{"formula": "SiO2/Si(001) interface (model 2)", "case": "Si dangling bond (backed by three Si, a centre of the Pb family) near the interface, at a depth of 1.1 Å in the Si from interface 1", "xc": "HISS", "remark": "one site in one model; the same calculation in HSE06 failed its lab check", "(0/-1) charge transition level above the Si VBM [eV]": 1.31}